Calculated properties

Task: estimate the PET-OMat-S (machine-learned potential) result for hexagonal lead zirconium telluride (PbZrTe3) in P6_3/mmc.
Answer: lowest zone-center optical phonon frequency (negative if imaginary) -82.27 cm⁻¹

Q: What does PET-OMat-S (machine-learned potential) give for Ga2AlP2As in P3m1?
A: The lowest zone-center optical phonon frequency (negative if imaginary) is 67.20 cm⁻¹.

Q: What does SevenNet-l3i5 (machine-learned potential) give for tetragonal In2PAs in P-4m2 (at 4 GPa)?
A: The lowest zone-center optical phonon frequency (negative if imaginary) is 58.55 cm⁻¹.

Q: What does DFT (r2SCAN) give for cubic calcium titanate in Pm-3m (remark: doubtful)?
A: The lowest zone-center optical phonon frequency (negative if imaginary) is -129.8 cm⁻¹.

Q: What does optB88-vdW give for 3R-MoSSe (-2% biaxial strain in the (0001) plane)?
A: The lowest zone-center optical phonon frequency (negative if imaginary) is 200.2 cm⁻¹.

Task: estimate the DFT (PBEsol) result for Ba2ZrSnO6 in P4/mmm (+2.4% biaxial strain in the (110) plane).
Answer: lowest zone-center optical phonon frequency (negative if imaginary) 64.12 cm⁻¹, mean electronic dielectric constant ε_∞ 4.739 and n_avg (long-wavelength limit, mean over directions) 2.177

Task: estimate the MACE-MPA-0 (machine-learned potential) result for tetragonal NaCa2Sb3O10 in P4/mmm.
Answer: lowest zone-center optical phonon frequency (negative if imaginary) -103.3 cm⁻¹

Q: What does MACE-MPA-0 (machine-learned potential) give for Tl2ClI in Amm2 (-4.5% uniaxial strain along [100], other dimensions held)?
A: The lowest zone-center optical phonon frequency (negative if imaginary) is -25.43 cm⁻¹.

Q: What does SevenNet-l3i5 (machine-learned potential) give for tetragonal Fe-Mn-Cd-Pb compound FeMnCdPb in P4mm?
A: The lowest zone-center optical phonon frequency (negative if imaginary) is 65.60 cm⁻¹.

Q: What does DFT-LDA give for rhombohedral Hg5S3Se2 in R3m?
A: The lowest zone-center optical phonon frequency (negative if imaginary) is 16.68 cm⁻¹.

Task: estimate the DFT (r2SCAN) result for fluorite-type magnesium fluoride.
Answer: lowest zone-center optical phonon frequency (negative if imaginary) 256.6 cm⁻¹, mean electronic dielectric constant ε_∞ 2.061, n_avg (long-wavelength limit, mean over directions) 1.435 and linear birefringence (e-ray index minus o-ray index) 0.000
In experiments on MgF2 (P42/mnm), the refractive index is 1.39 (at 633 nm) and the size of the birefringence is 0.012 (single crystal, green light, optically positive). In experiments on MgF2 (rutile, P42/mnm), the electronic permittivity is 1.91.

Task: estimate the MACE-MPA-0 (machine-learned potential) result for tetragonal titanium gallium aluminum carbide (Ti6GaAlC2) in P4/mmm.
Answer: lowest zone-center optical phonon frequency (negative if imaginary) 125.7 cm⁻¹